According to r²SCAN, Ca2SnSbO6 in P21/m, no. 11 has a permittivity at 633 nm (ε1) of 2.6 and a permittivity at 633 nm (ε2) of 5.7.

At the r²SCAN level, Ti4PdAg in P4/mmm shows an electrons per atom (filled shells, Ti 3d) of 2.9, a band centre from the Fermi level (filled shells, Ti 3d) of -1.33 eV, an electrons per atom (filled shells, Pd 4d) of 9.3, a band centre from the Fermi level (filled shells, Pd 4d) of -3.73 eV, an electrons per atom (filled shells, Ag 4d) of 9.8 and a band centre from the Fermi level (filled shells, Ag 4d) of -5.37 eV.

According to r²SCAN, orthorhombic perovskite magnesium titanate in Pnma, no. 62 has a hole mass (along b) of 0.44 m_e, a hole mass (along c) of 2.1 m_e and a hole mass (along a) of 4.5 m_e.

At the r2SCAN+rVV10 level, K4Pu3ZrS8 in R-3m, no. 166 shows a volume of 25.7 Å³ per atom.

At the r²SCAN level, Bi3TeO7 in C2221 shows a states at the Fermi level per eV per atom of its element (Bi 6s) of 0.009, a states at the Fermi level per eV per atom of its element (Bi 6p) of 0.051, a states at the Fermi level per eV per atom of its element (Te 5s) of 0.38, a states at the Fermi level per eV per atom of its element (Te 5p) of 0.070 and a states at the Fermi level per eV per atom of its element (O 2p) of 0.11.

According to r²SCAN, ScZrAu2 in P4/mmm, no. 123 has a nearest neighbours (Sc–Au) of 2.87 Å and a nearest neighbours (Zr–Au) of 3.03 Å.

At the r²SCAN level, EuCuScS3 in P21/m shows an energy of formation of -1.84 eV per atom.

At the r²SCAN level, BaMgAgAl in R3m shows a quadrupole coupling size (Mg) of 14.0 MHz, a highest NQR line (Mg) of 4.19 MHz, a field gradient Vzz (Ag) of 13.6 ×10²¹ V/m², a field gradient's asymmetry (Ag) of 0.00, a field gradient Vzz (Al) of 0.77 ×10²¹ V/m² and a field gradient's asymmetry (Al) of 0.00.

At the r²SCAN level, Y3Mg3Ir2Ga in P-62m, no. 189 shows an electrons per atom (filled shells, Ga 4p) of 3.4 and a band centre from the Fermi level (filled shells, Ga 4p) of -2.10 eV.

According to r2SCAN+U, weberite-type Ag2NiGaF7 has a mean Bader basin volume (Ag) of 19.4 Å³, a mean Bader basin volume (Ni) of 8.6 Å³, a mean Bader basin volume (Ga) of 6.4 Å³ and a mean Bader basin volume (F) of 12.7 Å³.

At the r²SCAN level, CaInSn in P63/mmc, no. 194 shows an elastic constant (C11) of 86.4 GPa, an elastic constant (C12) of 40.0 GPa, an elastic constant (C13) of 23.2 GPa, an elastic constant (C33) of 49.4 GPa and an elastic constant (C44) of 28.3 GPa.

At the r2SCAN+rVV10 level, Cs2LaInBr6 in P21/c, no. 14 shows an energy above hull of 47 meV/atom, a cohesive energy of 3.61 eV/atom and a density of 4.09 g/cm³.

According to r²SCAN, Y4ScS7 in Cm has a bulk modulus of 84 GPa.

At the r²SCAN level, Ce2SbO2 in I4/mmm, no. 139 shows a mean Bader basin volume (Ce) of 19.1 Å³, a mean Bader basin volume (Sb) of 40.5 Å³ and a mean Bader basin volume (O) of 12.7 Å³.

At the r²SCAN level, La2FeN2 in I4/mmm shows a nearest neighbours (Fe–N) of 1.87 Å and a nearest neighbours (La–N) of 2.47 Å.

At the r²SCAN level, Ti4MoBi2 in I4/mcm shows an electrons per atom (filled shells, Ti 3d) of 2.9, a band centre from the Fermi level (filled shells, Ti 3d) of -1.44 eV, an electrons per atom (filled shells, Mo 4d) of 5.4, a band centre from the Fermi level (filled shells, Mo 4d) of -2.33 eV, an electrons per atom (filled shells, Bi 6s) of 1.7 and a band centre from the Fermi level (filled shells, Bi 6s) of -11.18 eV.